First-principles data

* W<sub>8</sub>TiBa<sub>7</sub>O<sub>32</sub> (011) surface (P1, #1): DFT-r2SCAN (remark: may be polar) surface energy 0.5 J/m²
* Ge5Te6 (C2/m), (010) surface: DFT-r2SCAN surface energy 0.1 J/m²
* CoScSi (101) surface (Pnma, #62): DFT-r2SCAN surface energy 1.6 J/m²
* Bi<sub>2</sub>La<sub>3</sub>Te (103) surface (Immm, #71): DFT-r2SCAN surface energy 0.5 J/m²